Task: estimate the DFT-r2SCAN result for orthorhombic Ba$_{3}$Mg$_{8}$Ag$_{3}$ (space group Immm).
Answer: ε″ (interband, 0.5 eV) 88, ε″ (interband, 0.75 eV) 52, ε″ (interband, 1 eV) 37, ε″ (interband, 1.25 eV) 29, ε″ (interband, 1.5 eV) 18 and ε″ (interband, 2 eV) 9.0

Task: estimate the r²SCAN+rVV10 result for monoclinic Ba$_{4}$SiAt$_{4}$ (space group C2/m).
Answer: energy above the hull (EAH) 9 meV per atom, crystal density 5.42 g/cm^3 and formation energy with SOC -1.309 eV atom⁻¹

Q: What does DFT-r2SCAN give for orthorhombic GaZr$_{6}$N$_{4}$ (space group Cmcm)?
A: The average Bader volume of Ga is 24.0 Å³, the average Bader volume of Zr is 13.7 Å³ and the average Bader volume of N is 12.8 Å³.

Task: estimate the DFT-HSE06 result for Cs2Na2CeSe4 (space group C2/m).
Answer: calculated band-gap energy 1.7 eV

Q: What does r²SCAN+U+rVV10 shifted to the HSE06 gap give for monoclinic RbBiCrCl$_{6}$ (space group C2)?
A: The n (λ = 589 nm, E at 17° to c) is 1.76, the refractive index at 589 nm for light polarized along b is 1.81 and the real part of the refractive index at 589 nm with the electric field 20° off the a axis is 1.82.

Task: estimate the r²SCAN+rVV10 result for triclinic C$_{10}$H$_{7}$Br$_{2}$NO$_{3}$S (space group P$\bar{1}$).
Answer: average Bader volume of C 8.3 Å³, average Bader volume of H 6.7 Å³, average Bader volume of O 17.9 Å³, average Bader volume of N 11.6 Å³, average Bader volume of S 23.4 Å³ and average Bader volume of Br 33.6 Å³

Q: What does DFT-r2SCAN give for andalusite-type Al$_{2}$GeO$_{5}$?
A: The O 2p electron count per atom (filled states) is 5.1 and the centre of gravity of the occupied O 2p states with respect to the top of the valence band is -2.81 eV.

Q: What does r²SCAN + SOC give for NaNb3O8 (space group Ibam)?
A: The spin splitting ΔE$_{VB}$ is 0.00 meV, the coefficient α of the SOC-induced valence-band spin splitting is 0.00 eV Å, the spin splitting Δ$_{CB}$ is 0.00 meV and the conduction band spin splitting parameter α$_{c}$ is 0.00 eV Å.